Task: estimate the B3PW91 result for CInOSc (R-3m).
Answer: computed band gap 1.0 eV

Task: estimate the HSE06+D3(BJ) result for bismuth selenobromide (R3m).
Answer: volume 30 Å³/atom

Task: estimate the HSE06 result for SrLuAgSe3 (Cmcm).
Answer: computed smallest direct gap 2.450 eV

Task: estimate the AM05 result for KAsS2 (P-3m1).
Answer: onset of strong absorption (10 per μm) 1.912 eV, reflectance at 589 nm 40.30 %, refractive index at 589 nm 4.400, extinction coefficient at 589 nm 0.566, refractive index at 193 nm 0.685 and extinction coefficient at 193 nm 1.386

Q: What does PET-MAD-S 1.6 (machine-learned potential) give for NbSbZr (I4/mmm)?
A: The formation energy is -0.6 eV/atom.

Q: What does HSE06 give for CoSc2 (I4/mcm)?
A: The computed band gap is 0.0 eV.

Task: estimate the HSE06 result for rock-salt gallium nitride (Fm-3m) (under biaxial strain of -2% in the (111) plane).
Answer: computed smallest direct gap 4.563 eV, energy relative to the unstrained cell 15.33 meV/atom and mean in-plane stress, positive in tension -13.67 GPa
Measurements on unstrained GaN (hexagonal, P63mc) find a band gap of 3.4 eV.

Task: estimate the r2SCAN+SOC result for N₂NbV (Pmm2).
Answer: density of states within about 0.2 eV of the Fermi level 0.107 states/eV per atom

Q: What does PBEsol give for Al₂Co₃Zn (P4/mmm) (keeping the MgCo₃Al₂ lattice)?
A: The resistivity at 300 K is 6 μΩ cm.

Task: estimate the PBEsol result for SiTi₃ (I4/mmm) (remark: without LO-TO splitting).
Answer: highest zone-center phonon 337 cm-1

Task: estimate the r2SCAN result for Ga₂HgS₂Se₂ (C2) (shear strain of +1.5% between the [100] and [010] directions).
Answer: lowest optical phonon at the zone centre (negative if imaginary) 47.18 cm⁻¹, mean electronic relative permittivity 6.783 and long-wavelength refractive index (mean over directions) 2.604

Task: estimate the PBEsol result for CuRu₃Si₂ (P4/mmm).
Answer: resistivity times mean free path, ρλ (in the basal plane) 6.067 10⁻¹⁶ Ω m², resistivity times mean free path, ρλ (along c) 17.77 10⁻¹⁶ Ω m², Poisson's ratio (Hill average) 0.306, longitudinal speed of sound in a polycrystal 6.517 km/s, transverse speed of sound in a polycrystal 3.447 km/s and elastic Debye temperature 495.6 K

Task: estimate the PBEsol result for Ge₃N₄O₂Si (P1).
Answer: hole mass (harmonic mean over directions) 1.640 m_e, shear modulus (Hill average) 68.84 GPa, Young's modulus (Hill average) 171.5 GPa, highest zone-centre vibration of the computed cell 931.2 cm⁻¹, energy of mixing from Ge2N2O and Si2N2O in the Cc structure -3.975 meV/atom and Poisson's ratio (Hill average) 0.245

Task: estimate the r2SCAN result for AlB₄N₅ (I-4) (under biaxial strain of +4.5% in the (001) plane).
Answer: energy relative to the unstrained cell 52.35 meV/atom and mean in-plane stress, positive in tension 26.55 GPa

Task: estimate the PBEsol result for AsSc₂Sn (R-3m) (remark: doubtful).
Answer: Drude plasma energy (in the basal plane) 4.027 eV, Drude plasma energy (along c) 2.384 eV and resistivity times mean free path, ρλ (along c) 35.08 10⁻¹⁶ Ω m²

Q: What does PBEsol give for CuGa₂Hf (P4/mmm) (keeping the TaCuGa₂ lattice)?
A: The resistivity at 300 K is 11 μΩ cm.

Q: What does r2SCAN give for calcium metagermanate perovskite (Pnma) ((100)-plane biaxial strain: -2.25%, cell clamped out of plane)?
A: The mean distance to the nearest neighbour is 1.950 Å, the shortest distance from Ca to its first shell of neighbours is 2.277 Å and the longest distance from Ca to its first shell of neighbours is 2.544 Å.

Q: What does r2SCAN give for yttrium sulfide (C2/c)?
A: The mean distance from the Y site to its 6 nearest neighbours is 2.743 Å.

Task: estimate the PET-OMAD-S (machine-learned potential) result for L11 CuPt.
Answer: volume 13 Å³/atom

Q: What does HSE06 give for BGaTi (P-6m2)?
A: The formation energy is -0.3 eV/atom.

Task: estimate the mBEEF result for Hf2GaC (P63/mmc).
Answer: volume 16 Å³/atom

Task: estimate the r2SCAN result for Mn₃Nb₂V (P4/mmm) (under biaxial strain of +2% in the (110) plane).
Answer: lattice constant a 2.992 Å, lattice constant c 9.159 Å, density 8.136 g/cm³, mean distance to the nearest neighbour 2.560 Å, shortest distance from Mn to its first shell of neighbours 2.515 Å and longest distance from Mn to its first shell of neighbours 3.159 Å

Task: estimate the GFN1-xTB (tight binding) result for 2H-SiC (P63mc) (-1.6% uniaxial strain along [1-100]).
Answer: energy relative to the unstrained cell 3.229 meV/atom and uniaxial stress, positive in tension -5.705 GPa

Q: What does PBEsol give for NiPrSi₂ (Amm2)?
A: The magnetic moment is 0.6 μB/atom.